DFT results

r2SCAN+rVV10 predicts that the band of the less bonded N-H stretch of hydrogen-bonded NH2 bonded to Hf and Si (one mode per cell) at the reacting site after the step N-HfCl3* + NH3 → N-HfCl2(NH2)* + HCl (earlier: HfCl4 binds at N-H and loses Cl as HCl) on (0001) face of beta-Si₃N₄ carrying 6.0 NH₂ sites and 6.0 NH sites per nm² (cell area 1.5 nm²) (remark: such values missed their lab check in r2SCAN+rVV10; the product may have lower forms) has a harm. freq. of 3517 cm-1 and a harmonic frequency ω of the deuterated analog (D for H) of 2580 cm-1.

r2SCAN+rVV10 gives the band of the symmetric C-H stretch of CH3 bonded to Si (the higher in wavenumber of 2 such; one mode per cell) at the reacting site after the step SiMe2(NMe2)2 → SiMe2(NMe2)* + NMe2* on adsorbate-free monoclinic HfO₂(1̄11) (cell area 1.3 nm²) (remark: not checked against measurements; the product may have lower forms) an infrared intensity per cell for polarization perpendicular to the surface of 0.2 km/mol.